First-principles data

Rh(CH2CHCH2)3 + HI → Rh(CH2CHCH2)2I + CH3CHCH2 (gas-phase protonolysis) | transition-state theory with Eckart tunneling on PW6B95-D3(BJ)//ωB97X-D3(BJ) (remark: the same calculation in ωB97M-V missed its lab check on rates) | log10 k at 100 °C (high-pressure limit, k in cm³ molecule⁻¹ s⁻¹) -17.2 | log10 k at 200 °C (high-pressure limit, k in cm³ molecule⁻¹ s⁻¹) -16.6 | log10 k at 300 °C (high-pressure limit, k in cm³ molecule⁻¹ s⁻¹) -16.1 | log10 k at 400 °C (high-pressure limit, k in cm³ molecule⁻¹ s⁻¹) -15.7
gas-phase ligand exchange SiHCl3 + Al(N(CH3)2)3 → SiHCl2N(CH3)2 + Al(N(CH3)2)2Cl | transition-state theory with Eckart tunneling on r²SCAN-D4//ωB97X-D3(BJ) (remark: not checked against measurements; overstated, as the saddle lies below the reactants) | log10 k at 100 °C (high-pressure limit, k in cm³ molecule⁻¹ s⁻¹) -14.2 | log10 k at 200 °C (high-pressure limit, k in cm³ molecule⁻¹ s⁻¹) -14.5 | log10 k at 300 °C (high-pressure limit, k in cm³ molecule⁻¹ s⁻¹) -14.7 | log10 k at 400 °C (high-pressure limit, k in cm³ molecule⁻¹ s⁻¹) -14.8
the gas-phase oxidative addition Rh(C2H4)2(acac) + H2 → RhH2(C2H4)2(acac), acac: acetylacetonate | transition-state theory with Eckart tunneling on ωB97M-V//ωB97X-D3(BJ) (remark: this method missed its lab check on rates; may be far slower at low pressure) | log10 k at 100 °C (high-pressure limit, k in cm³ molecule⁻¹ s⁻¹) -21.8 | log10 k at 200 °C (high-pressure limit, k in cm³ molecule⁻¹ s⁻¹) -19.6 | log10 k at 300 °C (high-pressure limit, k in cm³ molecule⁻¹ s⁻¹) -18.2 | log10 k at 400 °C (high-pressure limit, k in cm³ molecule⁻¹ s⁻¹) -17.1
gas-phase reaction Hf(CH3)2Cp2 + SiH3NHSiH3 → Hf(N(SiH3)2)(CH3)2Cp + CpH, second reactant: a molecular model of an imide bridge; surface modeled: silicon nitride | transition-state theory with Eckart tunneling on r²SCAN-D4//ωB97X-D3(BJ) (remark: not checked against measurements) | log10 k at 100 °C (high-pressure limit, k in cm³ molecule⁻¹ s⁻¹) -32.2 | log10 k at 200 °C (high-pressure limit, k in cm³ molecule⁻¹ s⁻¹) -28.9 | log10 k at 300 °C (high-pressure limit, k in cm³ molecule⁻¹ s⁻¹) -26.7 | log10 k at 400 °C (high-pressure limit, k in cm³ molecule⁻¹ s⁻¹) -25.1
ScBr2 + SiH3Br abstraction channel of the gas-phase ScBr3 + SiH3 reaction | transition-state theory with Eckart tunneling on PBE0-D3(BJ)//ωB97X-D3(BJ) (remark: not checked against measurements; in ωB97M-V at 300 °C it's limited by the products' separation, so only an upper bound; overstated, as the saddle lies below the reactants) | log10 k at 100 °C (high-pressure limit, k in cm³ molecule⁻¹ s⁻¹) -16.2 | log10 k at 200 °C (high-pressure limit, k in cm³ molecule⁻¹ s⁻¹) -14.7 | log10 k at 300 °C (high-pressure limit, k in cm³ molecule⁻¹ s⁻¹) -13.8 | log10 k at 400 °C (high-pressure limit, k in cm³ molecule⁻¹ s⁻¹) -13.1
gas-phase reaction HfCl4 + C6H5OH → Hf(OC6H5)Cl3 + HCl, second reactant: a molecular model of a phenolic hydroxyl; surface modeled: an oxidised carbon mask, or a resist | transition-state theory with Eckart tunneling on ωB97M-V//ωB97X-D3(BJ) (remark: not checked against measurements) | log10 k at 100 °C (high-pressure limit, k in cm³ molecule⁻¹ s⁻¹) -15.5 | log10 k at 200 °C (high-pressure limit, k in cm³ molecule⁻¹ s⁻¹) -15.3 | log10 k at 300 °C (high-pressure limit, k in cm³ molecule⁻¹ s⁻¹) -15.1 | log10 k at 400 °C (high-pressure limit, k in cm³ molecule⁻¹ s⁻¹) -15.0
gas-phase reaction Si(CH3)2(N(CH3)2)2 + SiCl(OSiH3)3 → SiCl(CH3)2(N(CH3)2) + Si(OSiH3)3(N(CH3)2), second reactant: a molecular model of a chloride; surface modeled: silica | transition-state theory with Eckart tunneling on ωB97M-V//ωB97X-D3(BJ) (remark: not checked against measurements; part of the path wasn't followed, so the barrier may be higher) | log10 k at 100 °C (high-pressure limit, k in cm³ molecule⁻¹ s⁻¹) -31.0 | log10 k at 200 °C (high-pressure limit, k in cm³ molecule⁻¹ s⁻¹) -28.3 | log10 k at 300 °C (high-pressure limit, k in cm³ molecule⁻¹ s⁻¹) -26.5 | log10 k at 400 °C (high-pressure limit, k in cm³ molecule⁻¹ s⁻¹) -25.2
gas-phase reaction Si(CH3)2(N(CH3)2)2 + cyclo[NHSiH2NHSiH2] → Si(CH3)2(N(CH3)2)(cyclo[NSiH2NHSiH2]) + HN(CH3)2, second reactant: a molecular model of a silazane ring of two Si; surface modeled: silicon nitride | transition-state theory with Eckart tunneling on ωB97M-V//ωB97X-D3(BJ) (remark: not checked against measurements; a structure keeps a stray imaginary mode) | log10 k at 100 °C (high-pressure limit, k in cm³ molecule⁻¹ s⁻¹) -32.2 | log10 k at 200 °C (high-pressure limit, k in cm³ molecule⁻¹ s⁻¹) -28.8 | log10 k at 300 °C (high-pressure limit, k in cm³ molecule⁻¹ s⁻¹) -26.6 | log10 k at 400 °C (high-pressure limit, k in cm³ molecule⁻¹ s⁻¹) -25.0